- intermediate of HF-mediated Zr-N bond scission in ZrF$_{3}$-NH$_{2}$ (cluster model of the surface oxide on Zr nitride) in water, 3 further explicit waters, etchant at 1 mol/L, a path on which the metal first binds the new group; at this point: with the bond whole and a new group other than water on the metal: ωB97M-V/SMD//B3LYP-D4 Wiberg index of the scissile Zr–N bond to the leaving group 0.34, IAO net charge q(Zr) of the central atom 1.91 e, IAO charge on the leaving N -0.81 e, Wiberg index of the Zr–O bond just formed 0.37